formula & space group & system & functional & remark & result \\
\hline
adsorbed CH$_3$C on the Al/Ru-terminated (110) surface of RuAl & - & slab area 1.01 × 10⁻¹⁴ cm² per cell & optB88-vdW//rev-vdW-DF2 & not checked against measurements; a forced packing, past saturation & mean energy of formation per adsorbate from CH$_4$(g) and H$_2$(g) at 11.8 per nm² 2.43 eV \\
MgO & Fm-3m & Co on Mg's site, net spin 2 μB at charge +1 and 3 μB at charge 0, in a metastable form at charge +1 & HISS & a lower electronic state was found & total mass-weighted distortion ΔQ (+1/0) 1.64 amu^½ Å; maximum atomic displacement between charge states +1 and 0 0.18 Å \\
gas-phase ligand exchange between WHBr$_4$ and BH$_3$ to form WH$_2$Br$_3$ and BH$_2$Br & - & - & ωB97M-V//ωB97X-D3(BJ) (ωB97X-V for some structures) & - & ratio of the Eckart tunneling-corrected to the uncorrected rate constant for the highest TS at 100 °C 1; ratio of the Eckart tunneling-corrected to the uncorrected rate constant for the highest TS at 200 °C 1; ratio of the Eckart tunneling-corrected to the uncorrected rate constant for the highest TS at 300 °C 1; ratio of the Eckart tunneling-corrected to the uncorrected rate constant for the highest TS at 400 °C 1 \\
HCOOH adsorbed on Ru(0001) precovered with 1.3 hfac per nm² & - & 1.59 nm² cell, hfac: hexafluoroacetylacetonate & optB88-vdW//rev-vdW-DF2 & the same calculation in rev-vdW-DF2 missed its lab check on clean surfaces; an adsorbed state may be short-lived & adsorbate binding energy (negative = attractive) -1.22 eV \\